According to r2SCAN and r2SCAN+rVV10, MgSb2F12 (C2) has an ω_LO,max of 733 cm-1.
According to r2SCAN and r2SCAN+rVV10, I-WCu2S4 has an ω_LO,max of 456 cm-1.
According to r2SCAN, rhombohedral Ta6CaCs2Cl18 (No. 148) has an ω_LO,max of 327 cm-1.
At the r2SCAN and r2SCAN+rVV10 level, monoclinic SrGeSe3 (No. 12) shows an ω_LO,max of 339 cm-1.
At the r2SCAN and r2SCAN+rVV10 level, SiH (P-3m1) shows an ω_LO,max of 2185 cm-1.
At the r2SCAN and r2SCAN+rVV10 level, Sn3TeS8 (R-3m) shows an ω_LO,max of 351 cm-1.
According to r2SCAN and r2SCAN+rVV10, wurtzite AlSb has an ω_LO,max of 337 cm-1. In experiments on AlSb (ZnS structure, F-43m), the zone-centre LO phonon is 345 cm⁻¹ (infrared reflectivity oscillator fit).
At the r2SCAN level, rhombohedral ZrNbP3O12 (No. 161) shows an ω_LO,max of 1266 cm-1.
At the r2SCAN and r2SCAN+rVV10 level, monoclinic C12H22CaO14 (No. 5) shows an ω_LO,max of 3496 cm-1.
According to PBEsol+U, triclinic Ru7Ca2O18 (No. 2) has an ω_LO,max of 779 cm-1.
According to r2SCAN+U, La2ZnNiO6 (C2/m) has an ω_LO,max of 660 cm-1.
At the r2SCAN and r2SCAN+rVV10 level, Al2Se3 (Cc) shows an ω_LO,max of 441 cm-1.
According to r2SCAN, YScO2Te (P21/m) has an ω_LO,max of 603 cm-1.
At the r2SCAN+U and HSE06 level, orthorhombic MoO5P (No. 62) shows an ω_LO,max of 1189 cm-1.
According to r2SCAN and r2SCAN+rVV10, Ga2TeSeS (Cc) has an ω_LO,max of 405 cm-1.
According to r2SCAN and r2SCAN+rVV10, orthorhombic BeZnTe2 (No. 33) has an ω_LO,max of 474 cm-1.